Simulation summary

Calculations on tetragonal AgCu2I4 (P-42m, no. 111) with r2SCAN yield a ΔHf of -0.37 eV atom⁻¹. Calculations on rhombohedral RbCa2BO3Br2 (R32, no. 155) with r2SCAN yield a ΔHf of -2.68 eV atom⁻¹. Calculations on cubic TiRuRhAl (F-43m, no. 216) with MS2 yield a ΔHf of -1.02 eV atom⁻¹. Calculations on Hf2Nb2Ga (I4/mmm) with OFR2 yield a ΔHf of -0.23 eV atom⁻¹. Calculations on Pd5AgSe (P4/mmm) with LDA yield a ΔHf of -0.12 eV atom⁻¹. Calculations on monoclinic CuAgIn (Cc, no. 9) with HSE06 yield a ΔHf of -0.03 eV atom⁻¹. Calculations on rhombohedral CoNiGe2Si2 (R-3m, no. 166) with r2SCAN yield a ΔHf of -0.23 eV atom⁻¹. With WC, we obtain for tetragonal zinc sulphide (I4/m, no. 87) (remark: doubtful: it includes the strain energy of another functional's geometry) a ΔHf of -0.69 eV atom⁻¹. Measurements on ZnS (phase not stated) find a formation enthalpy of -1.0674 eV/atom (298.15 K). With PET-OMAD-S (machine-learned potential), we obtain for rhombohedral Y2SiSe (R-3m, no. 166) a ΔHf of -1.38 eV atom⁻¹. With LDA, we obtain for cubic Li2MgZn (Fm-3m, no. 225) a ΔHf of -0.11 eV atom⁻¹. With r²SCAN+rVV10, we obtain for orthorhombic Tl4O4ClFI2 (Fmm2, no. 42) a ΔHf of -0.89 eV atom⁻¹. With PBEsol+D3, we obtain for tetragonal Cs2GeCl5I (I4mm, no. 107) a ΔHf of -1.56 eV atom⁻¹. Calculations on Ta2NbB4 (Immm) with HSE06 yield a ΔHf of -0.90 eV atom⁻¹. With vdW-DF3-opt1, we obtain for tetragonal Ca2RhGaN (P4/mmm, no. 123) a ΔHf of -0.69 eV atom⁻¹. Calculations on trigonal YScCSe (P-3m1, no. 164) with vdW-DF yield a ΔHf of -1.32 eV atom⁻¹. Calculations on PdSi (P4/nmm) with AM05 yield a ΔHf of -0.59 eV atom⁻¹. In experiments on PdSi (Pnma), the formation enthalpy is -57.7 kJ/mol, or -0.299 eV/atom (298 K). Calculations on rhombohedral CuSiAsS (R3m, no. 160) with PBEsol yield a ΔHf of -0.30 eV atom⁻¹. With LDA, we obtain for monoclinic Cu4Ni (C2/m, no. 12) a ΔHf of 0.01 eV atom⁻¹. Calculations on orthorhombic ZrTiNb2N4 (Pmmm, no. 47) with AM05 (remark: doubtful: it includes the strain energy of another functional's geometry) yield a ΔHf of -1.66 eV atom⁻¹. With r2SCAN, we obtain for Ca4S3Se (Pm-3m) a ΔHf of -2.43 eV atom⁻¹. Calculations on orthorhombic Be4CdSSe4 (Imm2, no. 44) with vdW-DF2 yield a ΔHf of -0.83 eV atom⁻¹. With r2SCAN, we obtain for cubic Ba2RuBO6 (Fm-3m, no. 225) (remark: not the ground state) a ΔHf of -1.78 eV atom⁻¹. With SCAN+rVV10, we obtain for rhombohedral Zr2PtNiGe2 (R3m, no. 160) a ΔHf of -1.10 eV atom⁻¹. With LDA, we obtain for hexagonal YAgGe (P6_3mc, no. 186) a ΔHf of -0.72 eV atom⁻¹. With r²SCAN+D3(BJ), we obtain for tetragonal Zr4Ta4Se3S (I4mm, no. 107) a ΔHf of -1.00 eV atom⁻¹. With SG4, we obtain for PdPt2Sn4 (Cm) a ΔHf of -0.56 eV atom⁻¹. Calculations on tetragonal Ca4AsSbO (I4mm, no. 107) with HSE06 (remark: doubtful: it includes the strain energy of another functional's geometry) yield a ΔHf of -1.78 eV atom⁻¹. With vdW-DF-cx, we obtain for cubic Lu6Al2O (Fm-3m, no. 225) (remark: doubtful: it includes the strain energy of another functional's geometry) a ΔHf of -0.84 eV atom⁻¹. With PBEsol, we obtain for tetragonal V2Pd (P4/nmm, no. 129) a ΔHf of -0.19 eV atom⁻¹. With SCAN+rVV10, we obtain for LaOsH6 (R-3m) a ΔHf of -0.32 eV atom⁻¹. Calculations on orthorhombic TlCuHfSe3 (Cmcm, no. 63) with PBEsol yield a ΔHf of -0.85 eV atom⁻¹. Calculations on trigonal NaInHfF6 (P312, no. 149) with r2SCAN yield a ΔHf of -3.32 eV atom⁻¹.